At the r2SCAN+rVV10 level, HgAu2Se2 (space group C2/m) shows a mass per unit volume of 9.66 g cm⁻³ and a cohesive energy of 2.85 eV/atom.
At the DFT (r2SCAN) level, Sc₃RhPd₂Al₃ (space group P-62m) shows a mass per unit volume of 5.64 g cm⁻³, a cohesive energy of 4.95 eV/atom and a Fermi-level density of states of 0.89 per eV per atom.
At the DFT-PBE level, Sc2Be15Zn2 (space group R-3m) shows a mass per unit volume of 3.09 g cm⁻³, a cohesive energy of 3.64 eV/atom and a Fermi-level density of states of 0.21 per eV per atom.
According to r2SCAN+D4, NO3Cl (space group P21) has a mass per unit volume of 1.79 g cm⁻³.